Calculated properties

Within ωB97M-V/SMD//B3LYP-D4, the second intermediate in the aqueous cleavage of the W-O bond of WO2(OH)-OWO2OH (a cluster model of WO3) by H3PO4 (4 further explicit waters, etchant at 1 mol/L, a path on which the metal first binds the new group; at this point: with the bond whole and a new group other than water on the metal) is found to have a W-O Wiberg bond order (bond to the leaving group) of 0.91, an intrinsic atomic orbital charge on the central W of 2.04 e and an intrinsic atomic orbital charge on the leaving O of -0.79 e. Within optB88-vdW//rev-vdW-DF2, the reaction CO* → C* + O* on Al-terminated Ni2Al3(10-11) (remark: not checked against measurements) is found to have a reaction energy (each species adsorbed separately) of -2.54 eV. Within DFT-r2SCAN, a Zn atom (bonded to 4 O; 2.16 Å from the defect) at interstitial H (charge -1; as a hydroxyl; nearest metals Zn at 2.2 Å, Zn at 2.4 Å, Zn at 2.4 Å, Zn at 2.4 Å and Zn at 2.7 Å) in amorphous Ga-Zn mixed oxide with a molar Ga-to-Zn ratio of 1:2 (remark: not checked against measurements; a learned potential made the glass; metals trap two of the electrons, and in HSE06 such forms are almost never as stable as charge +1; includes a lasting rearrangement of the glass; without the cell's charged background, about 0.2 eV higher per unit of positive charge; with the core hole its sign may differ) is found to have an initial-state Zn 1s binding-energy shift (relative to its element's mean in the defect-free film) of -0.13 eV and an initial-state Zn 1s binding-energy shift (relative to the same atom without the defect) of 0.36 eV. A surface Si atom (bonded to 3 Si, and to Si of the adsorbate; 1.6 Å below the adsorbate-free surface's top heavy atom) beside reacted SiF2 (turned into F2HOSi (with OH from the slab, on Si)) on Si(100)-(2×1):H,OH with one of each on every dimer and all OH along the same edge of the row (coverage 0.85 per nm²) was studied in r²SCAN on r²SCAN+rVV10 geometries (remark: the surface is metastable, as it has a lower form; other products may be lower), where its Bader charge of Si (ground state) equals 0.03 e and its Bader charge of Si (with the core hole, counting its charge) equals -1.55 e. the decomposition of HCl* to Cl* and H* on the (10-12) surface of TaSi2, Si-terminated and precovered with 5.2 Cl per nm² (1.53 nm² cell) was studied in harmonic transition-state theory on RPBE//rev-vdW-DF2, where its log10 of the forward rate constant in s⁻¹ (200 °C) equals 8.7, its log10 of the forward rate constant in s⁻¹ (300 °C) equals 9.4, its log10 of the forward rate constant in s⁻¹ (400 °C) equals 9.8 and its log10 of the backward rate constant in s⁻¹ (300 °C, per site at unit coverages) equals -0.2. Within a mean-field microkinetic model on r²SCAN+rVV10//rev-vdW-DF2 (worse than guessing on published processes), thermal ALD of Pt on Pt(111) from Pt(CH3)2(cod), then CH3OH (doses: 10 Pa for 2 s then 100 Pa for 10 s, with 5 s purges, cod: 1,5-cyclooctadiene) (remark: this model missed its lab check; the precursor already loosens a ligand as it lands; the model has no sink for the precursor's carbon, so any that stays limits growth; no growth of Pt, with solid C favoured; that may be false, as this functional puts deposition too far uphill) is found to have a net Pt growth per cycle (100 °C) of 0.00 atoms/nm², a net Pt growth per cycle (200 °C) of 0.00 atoms/nm², a net Pt growth per cycle (300 °C) of 0.00 atoms/nm² and a net Pt growth per cycle (400 °C) of 0.00 atoms/nm². OOH adsorbed on Ru(0001) precovered with 2.9 PF3 per nm² (1.02 nm² cell) was studied in r²SCAN+rVV10//rev-vdW-DF2 (remark: the same calculation in rev-vdW-DF2 missed its lab check on clean surfaces; an adsorbed state may be short-lived), where its formation energy (against H2O(g) and H2(g)) equals 2.74 eV. SiH3Cl(a) → SiH2Cl(a) + H(a) on Si-terminated CoSi2(111) predosed to a coverage of 5.4 Co atoms/nm² (1.12 nm² cell) was studied in RPBE//rev-vdW-DF2 (remark: not checked against measurements; an adsorbed state may be short-lived; it may split as it lands), where its reaction energy (each species adsorbed separately) equals -0.37 eV. Within rev-vdW-DF2, NbCl5 adsorbed on H-precovered (9.8 nm⁻²) Si-terminated NbSi2(10-12) (1.53 nm² cell) (remark: the surface itself rearranges; the layer rearranges into a higher form than its reference, and a lower one may exist) is found to have a net Bader charge on the adsorbate of -1.32 e, a work function change on adsorption of 0.77 eV and a highest harmonic wavenumber of the adsorbate of 347 cm-1. Within binary-encounter-Bethe (BEB) theory on G0W0 levels//ωB97X-D3(BJ), gaseous ZrF3(NMe2) (name: (dimethylamido)trifluorozirconium) (remark: not checked against measurements) is found to have a total electron-impact ionization cross section at 10 eV of 0.0740 Å², a total electron-impact ionization cross section at 12 eV of 0.336 Å², a total electron-impact ionization cross section at 15 eV of 1.04 Å², a total electron-impact ionization cross section at 20 eV of 4.02 Å², a total electron-impact ionization cross section at 30 eV of 8.83 Å² and a total electron-impact ionization cross section at 50 eV of 13.5 Å². The nearest metal to an H on metal at an O vacancy holding two H (charge +2) in amorphous Ga-Zn mixed oxide with a molar Ga-to-Zn ratio of 1:5 was studied in HSE06 ΔSCF on r²SCAN geometries (remark: not checked against measurements; a learned potential made the glass; without the cell's charged background, about 0.2 eV higher per unit of positive charge; some sites include a lasting rearrangement of the glass), where its core-level Ga 2p binding-energy shift (relative to its element's mean in the defect-free film, mean over 4 sites where that is Ga) equals 0.32 eV, its core-level Ga 2p binding-energy shift (relative to its element's mean in the defect-free film, lowest of 4 sites where that is Ga) equals 0.14 eV and its core-level Ga 2p binding-energy shift (relative to its element's mean in the defect-free film, highest of 4 sites where that is Ga) equals 0.46 eV. The reaction N-GaMe2* + NH2 → N-GaMe(NH2)* + Me (ligand's substitution by a radical; following N-H* + GaMe3 → N-GaMe2* + CH4; the grafted Ga is bonded to one N and one NH2 of the surface) on GaN(10-10) with full NH2 coverage of the surface Ga sites and full H coverage of the surface N sites (one per site) (0.99 nm² cell) was studied in RPBE//r²SCAN+rVV10 (remark: not checked against measurements), where its adsorption energy before reaction (negative if bound) equals 0.07 eV, its reaction energy (from the separated reactants to the separated products) equals -0.79 eV, its reaction energy (from the separated reactants to the adsorbed products, before desorption) equals -0.70 eV and its desorption energy of the gaseous product equals -0.09 eV. Within transition-state theory on ωB97M-V//r²SCAN+rVV10, the reaction Ge-H* + AlMe3 → Ge-Me* + AlHMe2 (ligand's swap with surface hydrogen) on germanium (100)-(2×1) surface, dimer dangling bonds each saturated by one H (1.28 nm² cell) (remark: not checked against measurements) is found to have a log10 of the rate constant of crossing the barrier in s⁻¹ (from the adsorbed state, 300 °C) of 0.8 and a log10 of the rate constant of crossing the barrier in s⁻¹ (from the adsorbed state, 400 °C) of 2.5. Within r²SCAN ΔSCF on r²SCAN+rVV10 geometries, a surface Rh atom (bonded to 9 Rh, and to Ti and Br of the adsorbate; level with the adsorbate-free surface's top heavy atom; one of 4 alike) beside intact adsorbed TiBr4 on bare (111)-oriented rhodium surface (coverage 1.01 per nm²) (remark: its lab check passed, but had no case like this; partly dissociated, with a bond stretched by over 18%) is found to have a core-level Rh 3d5/2 binding energy (from the Fermi level, calibrated to one measured line) of 307.19 eV, a core-level Rh 3d5/2 binding-energy shift (relative to the substrate's own line) of -0.03 eV, an initial-state part of the Rh 3d5/2 shift (relative to the substrate's own line) of -0.41 eV and a final-state (screening) part of the Rh 3d5/2 shift (relative to the substrate's own line) of 0.38 eV. Within r²SCAN with HSE06 band edges, a W dopant on a Si site (W_Si) in Si2CN4 [Aea2] is found to have a zero phonon line (electron capture at charge +1) of 3.03 eV, a relaxation energy (electron capture at charge +1) of 0.69 eV, a mean phonon energy (electron capture at charge +1) of 119 meV, a classical barrier to nonradiative capture (electron capture at charge +1) of 1.98 eV and an emission width at 300 K (electron capture at charge +1) of 0.68 eV. Within DD-RSH-CAM, interstitial Co in Al7BN8 [Cm] (an ordered alloy) (remark: a lower state may be missing; this method missed its lab check on levels) is found to have a zero phonon line (electron capture at charge +2) of 3.90 eV, a relaxation energy (electron capture at charge +2) of 1.53 eV, an emission peak if radiative (electron capture at charge +2) of 2.37 eV and an emission width at 300 K (electron capture at charge +2) of 0.79 eV. Within PBEsol (partly with r²SCAN force constants) + T-matrix and Boltzmann transport, a vanadium dopant on a Mg site in periclase (MgO) (charge +1, 2 unpaired electrons, no free-carrier scattering, 1e20 defects/cm³) (remark: the same calculation in r2SCAN missed its lab check on dopants that give free carriers; leaves out scattering by the defect's spin or reorientation; sensitive to a small gap between the defect's levels) is found to have a mean phonon-defect scattering rate from the mass change alone (2 THz) of 0.14 ns⁻¹, a mean phonon-defect scattering rate from the mass change alone (3 THz) of 0.91 ns⁻¹, a mean phonon-defect scattering rate from the mass change alone (4 THz) of 4.4 ns⁻¹, a mean phonon-defect scattering rate from the mass change alone (6 THz) of 86 ns⁻¹, a mean phonon-defect scattering rate from the mass change alone (8 THz) of 38 ns⁻¹ and a mean phonon-defect scattering rate from the mass change alone (12 THz) of 16 ns⁻¹. A Tc dopant on a Si site (Tc_Si) in β-Si3N4 (charge +2, spin 1/2, about Cs symmetry, nucleus: N with 2 Si at 1.78 to 1.79 Å and 1 Tc at 1.83 Å, 1.83 Å from the atom with the most spin) was studied in PBEsol on HSE06 geometries, where its isotropic ¹⁴N hyperfine coupling a equals -2.79 MHz, its axial ¹⁴N hyperfine coupling b (A∥ = a + 2b) equals 2.03 MHz, its quadrupole coupling eQVzz/h of ¹⁴N equals 0.70 MHz and its net spin on the atom (in its Voronoi cell) equals 0.024 electrons. Within r²SCAN+rVV10, the reaction Zn(C2H5)2(g) → ZnC2H5* + C2H5* (dissociative adsorption) at two atoms of one trimer (bare As and bare As) on (2×2) reconstruction of clean InAs(111)B (1.92 nm² cell) (remark: not checked against measurements) is found to have an adsorption energy before reaction (negative if bound) of -0.66 eV and a reaction energy (from the separated reactants to the product) of -1.28 eV. InAs (F-43m) with 6.25% of the In atoms replaced by Ca (1.1×10²¹ cm⁻³) (periodic array of neutral dopants, at the undoped r2SCAN+rVV10 lattice) was studied in DFT-r2SCAN (remark: not checked against measurements), where its change from spin-orbit coupling in the Fermi level's depth in the band (undoped host with as many holes in rigid bands) equals 0.102 eV. rutile GeO2:Mo (P42/mnm) with Mo_Ge on 2.08% of Ge sites, 7.5×10²⁰ cm⁻³ (periodic array of neutral dopants, at the undoped r2SCAN lattice, no spin-orbit coupling) was studied in TASK on r²SCAN geometries (remark: not checked against measurements; other states lie between the host-like edges), where its theoretical change in the band gap on doping (between the host-like band edges) equals 0.106 eV. Within rev-vdW-DF2 on r²SCAN+rVV10 geometries, the reaction B-O + H2 → B-H + H-O of one molecule with one B-O bond in borosilicate glass with four B to 15 Si (modelled as Si30B8O72) (at one 1.38 Å bond picked for a low product, with the attacked B bonded to 3 O, and the leaving O to 2 B at an angle of 130° to the bond) (remark: not checked against measurements; the glass is a bond-switching model) is found to have an energy of the molecule beside the bond before it reacts (relative to the free gas and the empty glass) of -0.13 eV. Sr/Ta co-substituted Hf0.5Zr0.5O2 (monoclinic, P21/c) with cation fractions of 3.12% and 6.25%, respectively (stress-free, one quasi-random Zr15Hf14Ta2SrO64 cell) was studied in DFT-PBEsol (remark: not checked against measurements), where its energy relative to the polar Pca21 phase equals -50.9 meV per formula unit. Within RPBE on rescaled r²SCAN geometries, a substrate-free layer, 1.12 nm thick, parallel to the (0001) plane of Re [P6_3/mmc] (5 atomic layers, 300 K, current along [11-20]) (remark: not checked against measurements) is found to have a ballistic conductance per width of 18.4 G₀/nm, a ballistic conductance per cross-sectional area of 1.27 ×10¹⁵ S/m², a ratio to the bulk's ballistic conductance per area of 1.15 and a ratio to the bulk's conductivity (at the same constant relaxation time) of 1.29.